Computed values

formula & space group & system & functional & remark & substitution energy [eV] \\
\hline
TiPtS2Se2 & P-3m1 & Fe substituting for Pt, 1 in 4 & PET-OMat-S (machine-learned potential) & doubtful: it includes the strain energy of another functional's geometry & 0.5 \\
tetragonal La3Si2 & P4/mbm & substitutional Al impurity at the Si site, 1 in every 12 substituted & PET-OMat-S (machine-learned potential) & - & 0.8 \\
AlAs & - & substitutional Ge impurity at the As site, 1 in every 27 substituted & r2SCAN+rVV10 & doubtful: it includes the strain energy of another functional's geometry & 2.3 \\
rhombohedral RbCl & R-3m & substitutional Se impurity at the Cl site, 1-in-16 doping, with +1% equibiaxial strain parallel to (111) & LAK & doubtful: it includes the strain energy of another functional's geometry & 3.7 \\
orthorhombic SiPBr & Ima2 & substitutional Te impurity at the Br site, 1 in every 10 substituted & PET-OMat-S+D3(BJ) (machine-learned potential) & - & 1.0 \\
MgCd2S3 & P63mc & Hg substituting for Cd (site 2 of 2), 1 in 12 & r2SCAN meta-GGA & - & 1.2 \\
BaAlSi & P-6m2 & Ca substituting for Ba, 1 in 8 & revTPSS & doubtful: it includes the strain energy of another functional's geometry & 0.3 \\
TiCrN2 & P4/mmm & Mn substituting for Cr, 1 in 8 & PET-OMat-S (machine-learned potential) & - & 0.3 \\
willemite-II Si3N4 & - & substitutional O impurity at the N site, 1 in every 16 substituted & DFT-LDA & doubtful: it includes the strain energy of another functional's geometry & 1.0 \\
LaBiAl2O6 & R32 & Ti substituting for Bi, 1 in 4 & GGA-PBEsol & - & -1.7 \\
RuB2 & Pmmn & Ag substituting for Ru, 1 in 16 & GGA-PBEsol & - & 4.5 \\
trigonal InGaNAs & P3m1 & substitutional Si impurity at the In site, 1 in every 9 substituted & r2SCAN+rVV10 & doubtful: it includes the strain energy of another functional's geometry & -1.1 \\
orthorhombic MoSi2 & Fmmm & substitutional Nb impurity at the Mo site, 1-in-9 doping, with +0.75% equibiaxial strain parallel to (110) & SevenNet-0 (machine-learned potential) & - & 0.4 \\
monoclinic SnSi2Ge3 & P2 & substitutional Al impurity at the Si site (site 1 of 3), 1 in every 8 substituted & PET-OMat-S (machine-learned potential) & - & 0.0 \\
orthorhombic Se & Pbam & S at a substitutional site, 1 in every 32 substituted & PET-MAD-S 1.6 (machine-learned potential) & - & 0.4 \\
proustite Ag3AsS3 & - & substitutional Si impurity at the As site, 1 in every 4 substituted & GGA-PBE & doubtful: it includes the strain energy of another functional's geometry & 0.1 \\